DFT results

According to r²SCAN, the (101) symmetric tilt grain boundary about the [010] axis in θ-CuAl2, with Si replacing Al (1.08 solute atoms per nm²) (remark: not checked against measurements; a lower structure of the clean boundary exists) has a segregation energy from the same sort of site in bulk CuAl2 (negative if bound) (most stable site) of -0.06 eV.